Calculated properties

When a Si atom (bonded to 2 Cl, and to O of the surface) of intact adsorbed SiCl2 on hydroxylated (0001) surface of α-Al2O3 with a bridging OH density of 15.3 nm⁻² (adsorbed at an areal density of 0.73/nm²) is calculated with HSE06 ΔSCF on r2SCAN+rVV10 geometries (remark: not checked against measurements), the Si 2p3/2 core-level shift with respect to Si bound to 2 Cl atoms in gaseous SiCl2 is -3.46 eV. When the reaction SiH4(g) → SiH3* + H* (dissociative adsorption) at the two atoms of one dimer (bare Ge and bare Ge) on bare Ge(001)-(2×1) surface, biaxial strain −3.0% (periodic surface cell, 2.41 nm²) is calculated with transition-state theory on r2SCAN+rVV10 (remark: this method missed its lab check on barriers), the log rate (base 10, s⁻¹ per free site) with the gas at 1 Torr as the initial state, at 300 °C is 0.5, the log rate (base 10, s⁻¹ per free site) with the gas at 1 Torr as the initial state, at 400 °C is 0.9, the log rate (base 10, s⁻¹ per free site) with the gas at 1 Torr as the initial state, at 500 °C is 1.3, the log10[k(300 °C)/s⁻¹], starting from the adsorbed state is 7.0, the log10[k(400 °C)/s⁻¹], starting from the adsorbed state is 7.7 and the log10[k(500 °C)/s⁻¹], starting from the adsorbed state is 8.2. When gaseous Si(tBu)Cl3 (name: (tert-butyl)trichlorosilane) is calculated with ωB97M-V//ωB97X-D3(BJ), the energy change of the cation on relaxation from the neutral geometry is -0.89 eV. We ran DD-RSH-CAM on Ti at an interstitial site in 2H-WS2 [P63/mmc] (remark: a lower state may be missing; a less sure level; less sure for a partly filled d or f shell; a charge may not be stable; this method missed its lab check) and found that its charge-state transition level (+2/+1) referenced to the VBM is 1.24 eV and its charge-state transition level (+2/+1) under the CBM is 0.38 eV. When the reaction O-H* + MoO2Cl2 → O-MoO2Cl* + HCl at a full inhibitor layer of acetylacetone (enol) (bound by Hacac + OH* → C5H7O2* + H2O; 3.3 per nm²), less one molecule per cell, on amorphous HfO2 with 6.7 OH/nm² (simulation cell cross-section 1.19 nm²) is calculated with ωB97M-V//r2SCAN+rVV10 (remark: not checked against measurements; from a constrained structure, not a true saddle; one patch of a glass that a learned potential made; the products lie above the transition state), the apparent barrier (transition state vs. separated reactants) is -0.77 eV and the change in transition-state energy due to the inhibitor (inhibited − uninhibited, most favorable site on each) is 0.32 eV. When a 3-layer MoSe2 structure ordered AbA, CaC, AcA from bottom to top (stacking listed bottom to top, anions in uppercase) is calculated with LDA (remark: not checked against measurements), the E_VBM − E_vac (top side) is -5.213 eV and the E_CBM − E_vac (top side) is -4.295 eV. We ran rev-vdW-DF2 with HSE06 band edges on Al on Ta's site in ferroelectric LiTaO3 [R3c] (with the pure elements as reservoirs) (remark: not checked against measurements) and found that its formation energy for E_F in the middle of the band gap is 2.49 eV and its q minimizing the formation energy E_f(q) at E_F = E_g/2 above the VBM is -2 e. When the reaction AcOH → C2H3O2* + H* (by C-H scission; AcOH = acetic acid) on clean copper (111) surface (simulation cell cross-section 0.88 nm²) is calculated with rev-vdW-DF2//r2SCAN+rVV10 (remark: r2SCAN+rVV10 missed its lab check on barriers), the ΔE‡ (from the adsorbed state) is 1.38 eV and the apparent barrier (transition state vs. separated reactants) is 0.91 eV. We ran ωB97M-V without VV10//ωB97X-D3(BJ) on gaseous MnH(CO)3 (name: tricarbonylhydridomanganese) (remark: not checked against measurements; a ground state's spin is unsure) and found that its mean static electronic polarizability volume α′ is 12.5 Å^3. We ran PW6B95-D3(BJ)//ωB97X-D3(BJ) on the product complex of the gas-phase silylation InCp + SiH4 → In(SiH3) + CpH (singlet state) (remark: not checked against measurements) and found that its relative enthalpy at 298 K (vs. separated reactants) is 116.3 kJ/mol. We ran scalar-relativistic CCSD(T) on the K + Pb system (two neutral atoms in free space) (spin-polarized (unrestricted), lowest state found) (remark: unlike r2SCAN's) and found that its net number of unpaired electrons at 0.6 Å is 3. We ran r2SCAN on Ta at the Σ3 (112)[1-10] symmetric tilt grain boundary of bcc Mo (replacing the least crowded molybdenum atom, one solute atom for every 0.73 nm²) (remark: this method missed its lab check) and found that its solute segregation energy, referenced to a substitutional site in bulk Mo (negative values favour segregation) is 0.03 eV. When the gas-phase reaction CH2C(OH)CHCO → CH2CCCO + H2O is calculated with rev-vdW-DF2//PBE0-D3(BJ) (remark: the same calculation in ωB97M-V missed its lab check on main-group barriers), the activation enthalpy at 298 K (one step) is 228.2 kJ/mol. When CO2 adsorbed on a clean amorphous InGaZnO4 surface (undissociated, 0.86 molecules/nm²) is calculated with ωB97M-V//r2SCAN+rVV10 (remark: not checked against measurements; one small patch, and a learned potential made the glass; a bond of the surface opens), the electronic adsorption energy ΔE_ads, exothermic negative is -1.38 eV. When decomposition of surface-bound CH2N to CH2* and N* on Ru/Si-terminated CsCl-type RuSi (110) is calculated with RPBE//rev-vdW-DF2 (remark: not checked against measurements), the surface reaction energy ΔE, each adsorbate in its own cell is 1.11 eV. When the reaction O-SiH(NMe2)2* → O-SiH2(NMe2)* + MeN=CH2 (β-hydride elimination; following O-H* + SiH(NMe2)3 → O-SiH(NMe2)2* + HNMe2; the grafted Si is bonded to one O of the surface) on amorphous SiO2 with 4.1 OH/nm² (periodic surface cell, 1.45 nm²) is calculated with RPBE//r2SCAN+rVV10 (remark: not checked against measurements; one patch of a glass that a learned potential made), the energy barrier is 3.04 eV and the ΔE‡_rev (adsorbed products) is 1.50 eV.